## In₄NiLa(112) (space group Cmcm)
RPBE results
RPBE E_ads(N₂, molecular): -0.43 eV

## GaSc₃O₆ (space group P1)
r²SCAN results
calculated density: 4.38 g/cm^3
energy above the lowest-energy combination of other phases: 34 meV per atom
cohesive energy E_c: 6.58 eV/atom

## SnCu₄Sc (space group F4̄3m)
r²SCAN results
formation enthalpy: -0.20 eV/atom

## Ga₂CoZr₆ (space group P6̄2m)
r²SCAN results
G: 57 GPa
elastic modulus (E): 146 GPa

## TaInMg₂O₆ (space group R3)
HSE results
calculated band-gap energy: 5.57 eV

## La3AlO6 (space group Cmc21)
HSE results
calculated E_g (direct): 5.87 eV
calculated E_g^SOC: 5.82 eV

## Ti₄CN₂ (space group Cmcm)
r²SCAN+rVV10 results
calculated density: 5.22 g/cm^3
energy above the lowest-energy combination of other phases: 89 meV per atom
cohesive energy E_c: 6.76 eV/atom
N(E_F): 0.27 per eV per atom

## CoTa₂B₂ (space group Immm)
r²SCAN results
bulk elastic modulus: 287 GPa

## MnYTeO₆ (space group C2/c)
r²SCAN+U results
calculated density: 5.44 g/cm^3
energy above the lowest-energy combination of other phases: -4 meV per atom

## ordered ZrSb₀.₅P₀.₅ (space group P6₃/mmc)
r²SCAN results
bulk elastic modulus: 121 GPa

## ZnAg₃F₆ (space group P2₁/c)
r²SCAN+rVV10 results
highest magnetic moment on any atom: 0.50 Bohr magnetons
saturation magnetic polarisation J_s: 0.00 T
magnetic energy difference ΔE = E_other − E_FM (lowest-energy other order): -3 meV per magnetic atom

## CdIn2GeN4 (space group Pmn21)
r²SCAN+rVV10 results
G: 63 GPa
elastic modulus (E): 167 GPa

## In₃SbTe₃ (space group Cm)
HSE results
calculated E_g (direct): 0.76 eV
calculated E_g^SOC: 0.65 eV

## Ti3Rh2 (space group P4/mmm)
r²SCAN results
bulk elastic modulus: 179 GPa

## Al₄Co₅Fe (space group R3̄m)
r²SCAN results
net spin moment: 0.00 μ_B/atom

## Ruddlesden-Popper CoNdSrO₄ (space group I4mm)
r²SCAN results
optical permittivity ε_opt: 6.11
lowest zone-centre optical mode frequency: 119 cm⁻¹
highest Γ-point phonon frequency including LO–TO splitting: 695 cm⁻¹

## Hg2ZnS3 (space group Cmc21)
G0W0@r²SCAN (with r²SCAN's spin-orbit coupling added) results
calculated E_g^dir (G0W0+SOC): 1.25 eV
calculated difference between the direct and fundamental band gaps (G0W0+SOC): 0.00 eV

## CuGeAsS (space group R3m), temperature: 300, bands: hse06, doping: 20
Boltzmann transport at a constant relaxation time (r²SCAN's bands fitted to HSE06's, with spin-orbit coupling) results
p-type Seebeck coefficient S (CRTA, p = 10²⁰ cm⁻³, T = 300 K): 117 μV/K
hole m*_cond at p = 10²⁰ cm⁻³ and 300 K: 0.48 m0
p-type N_v*K* at 300 K and a carrier density of 10²⁰ cm⁻³: 2.8
maximum p-type power factor at 300 K (τ = 10 fs): 8.2 μW/(cm K²)
p-type PF_max (best axis, 300 K, τ = 10 fs): 10.7 μW/(cm K²)
thermoelectric power factor (PF) anisotropy ratio, best/worst axis, with hole doping optimised for the best axis (T = 300 K): 3.2

## Ru₃Co (space group P6̄m2)
r²SCAN results
net spin moment: 0.41 μ_B/atom

## FeNaK₂O₃ (space group Cmce)
r²SCAN results
highest magnetic moment on any atom: 3.54 Bohr magnetons
saturation magnetic polarisation J_s: 0.00 T
magnetic energy difference ΔE = E_other − E_FM (lowest-energy other order): -102 meV per magnetic atom

## ε1-Cu₃Ge(001) (space group Pmmn)
the study of adsorption in HSE06+D4 (starting from r²SCAN's structures) results
S adsorption energy (HSE06+D4): -0.95 eV

## NaZn4As3 (space group R-3m), (0001) surface
r²SCAN results
E_surf: 0.46 J m-2

## forsterite (Mg₂SiO₄)
the study of doping limits (r²SCAN, against HSE06's band edges) results
n-type pinning energy below the CBM: 0.65 eV
lowest Fermi level attainable by p-type doping, referenced to the VBM: 0.78 eV

## BeCdSe₂ (space group Pna2₁)
G0W0@r²SCAN (with r²SCAN's spin-orbit coupling added) results
calculated E_g^dir (G0W0+SOC): 3.18 eV
calculated difference between the direct and fundamental band gaps (G0W0+SOC): 0.00 eV

## Fe2P-type Pt₂Ge(112̄1)
r²SCAN results
adsorption energy of intact CH₄ (r²SCAN): -0.06 eV

## Lu2Ni2Al (space group Immm), elements: metals
GGA-PBEsol results
lowest antisite pair formation energy: 1.10 eV

## InY₃N₂(101̄2) (space group P6₃/mmc)
r²SCAN results
E_vac − E_F: 2.98 eV

## Zn8Ti7NbF48 (space group R-3)
r²SCAN0 results
formation enthalpy: -3.39 eV/atom

## YLiS₂ (space group R3̄m)
DD-RSH-CAM with spin-orbit coupling results
calculated band-gap energy: 3.37 eV

## ScLaTe₃ (space group Pnma)
HSE results
formation enthalpy: -1.63 eV/atom

## Ga₂Ag₆Ca (space group P4/mmm)
r²SCAN results
V/N: 18.9 Å³/atom

## SnGaSr (space group P6₃/mmc)
GGA-PBEsol results
bulk elastic modulus: 42 GPa